First-principles data

Within HSE, a pair made of C substituting for Si and Zr substituting for Si in low quartz (SiO2) (charge -1, spin 1/2, about C1 symmetry, nucleus: O with 1 C at 1.38 Å and 1 Si at 1.63 Å, 1.38 Å from the atom with the most spin) (remark: a lower, rearranged state exists) is found to have a PAW-sphere p spin population of the atom of 0.066 electrons.
the gas-phase oxidative-addition TS for Ni(PF3)3 + CH3CH2I → Ni(C2H5)I(PF3)3 (reaction path with spin multiplicity 1) was studied in ωB97X-D3(BJ), where its modulus of the imaginary frequency ω‡ equals 379 cm^-1 and its Hirshfeld group charge Q of the atoms originating from the first reactant equals -0.11 e.
Cp(ads) → cyclo[CCHCHCHCH](ads) + H(ads) on the Si-terminated (110) surface of Mo5Si3 was studied in r²SCAN+rVV10//rev-vdW-DF2 (remark: the same calculation in rev-vdW-DF2 missed its lab check), where its intrinsic activation energy of the surface step, from the adsorbed reactant equals 0.77 eV.
Within rev-vdW-DF2//r²SCAN+rVV10, the etch step SF4(g) → F (on 2 In) + SF3 (on 1 O) (SF4 breaking its S-F bond) on bare bixbyite In2O3(111) (1.78 nm² cell) (remark: not checked against measurements) is found to have an initial-state adsorption energy E_ad (negative for binding) of -0.59 eV and an energy of the product state with respect to the non-interacting reactants of -1.70 eV.
Within r²SCAN, a Zn atom (bonded to 4 O; 3.22 Å from the defect) at an O vacancy with one H 3.9 Å away (charge -1; as H on metal; the missing O was bonded to 1 In and 3 Zn; the metals nearest to the vacant site are In at 1.7 Å, Zn at 1.8 Å, In at 2.4 Å, In at 2.5 Å and Zn at 3.2 Å) in amorphous In-Zn oxide (In:Zn = 1:2) (remark: such values missed their lab check; a learned potential made the glass; it may ionize in a larger cell; metals trap two of the electrons, and in HSE06 such forms are almost never as stable as charge +1; includes a lasting rearrangement of the glass) is found to have a C_Q(⁶⁷Zn) of 17.2 MHz and an EFG asymmetry parameter η of 0.22.
A pair made of F substituting for N and F substituting for N in wurtzite GaN (charge +1, spin 1/2, about C1 symmetry, nucleus: Ga with 3 N at 1.95 to 1.99 Å, with the most spin) was studied in r²SCAN on HSE06 geometries (remark: this charge is never the stable one), where its nuclear quadrupole coupling constant (NQCC) of gallium-69 equals 22.7 MHz and its net spin within the atom's Voronoi cell equals 0.217 electrons.
An O atom (bonded to 2 Ga and 2 Zn; 3.83 Å from the defect) at an O vacancy holding one H (charge +1; as H on metal; the missing O was bonded to 3 Ga; nearest metals Ga at 1.6 Å, Ga at 1.9 Å, Ga at 3.0 Å, Ga at 3.2 Å and Ga at 3.6 Å) in amorphous oxide of Ga and Zn in the atomic ratio 5:1 was studied in LAK on r²SCAN geometries (remark: such values missed their lab check; a learned potential made the glass; includes a lasting rearrangement of the glass), where its ¹⁷O quadrupolar coupling constant C_Q equals 4.04 MHz.
Within r²SCAN, N substituting for O in rutile SnO2 [P42/mnm, no. 136] (charge -1, C2v symmetry, local vibrational mode: the only one, mainly a stretch of Sn-N) (remark: its lab check passed, but had no case like this) is found to have a ν_harm(¹⁵N) − ν_harm(¹⁴N) for isotopic substitution of the defect N of -25.0 cm^-1 and a harmonic wavenumber shift Δν for ¹⁸O-for-¹⁶O substitution at a neighboring oxygen atom of -3.1 cm^-1.